Zr₃TiN₄ in I4/mmm, N-site P (next to 1 Ti and 5 Zr), 1 in 16 | SevenNet-l3i5 (machine-learned potential) | energy of substitution 2.4 eV
MgSnZn₂O₄ in Cm, Zn-site Au (site 2 of 2), 1 in 8 | HSE06 (remark: doubtful: it includes the strain energy of another functional's geometry) | energy of substitution 2.4 eV
B2 nickel monoaluminide, Ni-site Mn, 1 in 16 | AM05 | energy of substitution 1.0 eV
Ta₄W₃Ir in Pmmm, Ta-site Nb (next to 2 Ir and 6 W), 1 in 16 | r2SCAN | energy of substitution 0.2 eV
Fe₅B₂Si in Fmmm, Fe-site Pb (4-fold site), 1 in 20 | PBEsol | energy of substitution 6.4 eV
Ag3Cu2Al3 in R3m, Hg substituting for Al (next to 9 Al and 3 Cu), 1 in 12 | SevenNet-0 (machine-learned potential) | energy of substitution 0.8 eV
Pt7Cu5 in C2, Ga substituting for Pt (site 3 of 5), 1 in 21 | PBEsol | energy of substitution -1.2 eV
weberite-type Na₂Te₂O₇, Na-site Zn (site 1 of 2), 1 in 8 | HSE06 (remark: doubtful: it includes the strain energy of another functional's geometry) | energy of substitution 1.7 eV
cupric molybdate-III, Mo-site Co, 1 in 4 | r2SCAN (remark: not the ground state) | energy of substitution 6.8 eV
ZnO in P3m1, Cd substituting for Zn (site 6 of 6), 1 in 18 | AM05 (remark: doubtful: it includes the strain energy of another functional's geometry) | energy of substitution 1.1 eV
CuO in P42/mmc, S substituting for O, 1 in 16 | PBEsol (remark: doubtful: a missing or small moment may come from starting with too little spin, or none) | energy of substitution 1.4 eV
SrGaSi in P6̄m2, Ga-site Ge, 1 in 8 | SevenNet-l3i5 (machine-learned potential) | energy of substitution 0.4 eV